Computed values

According to r2SCAN + spin-orbit coupling, CaS2O6 in R3 has a valence spin splitting of 0.00 meV and a conduction spin splitting of 0.00 meV.
According to r2SCAN + spin-orbit coupling, Pb3GeO5 in P21 has a valence spin splitting of 19 meV, a valence spin splitting coefficient α of 0.16 eV Å, a conduction spin splitting of 13 meV and a conduction spin splitting coefficient α of 0.17 eV Å.
At the r2SCAN + spin-orbit coupling level, TlPF6 in R-3m shows a valence spin splitting of 0.00 meV, a valence spin splitting coefficient α of 0.00 eV Å, a conduction spin splitting of 0.00 meV and a conduction spin splitting coefficient α of 0.00 eV Å.
According to r2SCAN + spin-orbit coupling, AgReO4 in Pmn21 has a valence spin splitting of 0.00 meV, a valence spin splitting coefficient α of 0.08 eV Å, a conduction spin splitting of 0.00 meV and a conduction spin splitting coefficient α of 0.08 eV Å.
According to r2SCAN + spin-orbit coupling, potassium zirconium fluoride (K2ZrF6) in Cmcm has a valence spin splitting of 0.00 meV, a valence spin splitting coefficient α of 0.00 eV Å, a conduction spin splitting of 0.00 meV and a conduction spin splitting coefficient α of 0.00 eV Å.
According to r2SCAN + spin-orbit coupling, AcSbF8 in P21/m has a valence spin splitting of 0.00 meV, a valence spin splitting coefficient α of 0.00 eV Å, a conduction spin splitting of 0.00 meV and a conduction spin splitting coefficient α of 0.00 eV Å.
At the r2SCAN + spin-orbit coupling level, Mg5Te4S in P3m1 shows a valence spin splitting of 0.00 meV and a conduction spin splitting of 0.00 meV.
At the r2SCAN + spin-orbit coupling level, Ca7Ge2NbN9 in P21/m shows a valence spin splitting of 0.00 meV, a valence spin splitting coefficient α of 0.00 eV Å, a conduction spin splitting of 0.00 meV and a conduction spin splitting coefficient α of 0.00 eV Å.
At the r2SCAN + spin-orbit coupling level, LaSAt in R-3m shows a valence spin splitting of 0.00 meV, a valence spin splitting coefficient α of 0.00 eV Å, a conduction spin splitting of 0.00 meV and a conduction spin splitting coefficient α of 0.00 eV Å.
At the r2SCAN + spin-orbit coupling level, C10H9ClN2O4 in P21 shows a valence spin splitting of 2 meV and a conduction spin splitting of 0.00 meV.
According to r2SCAN + spin-orbit coupling, NaGa(SeO3)2 in Pnma has a valence spin splitting of 0.00 meV, a valence spin splitting coefficient α of 0.00 eV Å, a conduction spin splitting of 0.00 meV and a conduction spin splitting coefficient α of 0.00 eV Å.
According to r2SCAN + spin-orbit coupling, cesium potassium palladium telluride (CsKPdTe2) in Imm2 has a valence spin splitting of 19 meV, a valence spin splitting coefficient α of 0.38 eV Å and a conduction spin splitting of 16 meV.